First-principles data

* monoclinic AuGe2Se2 (C2/m): r2SCAN+rVV10 interband ε2 (0.5 eV) 9.3, interband ε2 (0.75 eV) 10, interband ε2 (1 eV) 11, interband ε2 (1.25 eV) 7.9, interband ε2 (1.5 eV) 7.4, interband ε2 (2 eV) 16
* cubic Ru2CrSb (Fm-3m): r²SCAN interband ε2 (3 eV) 18, interband ε2 (5 eV) 10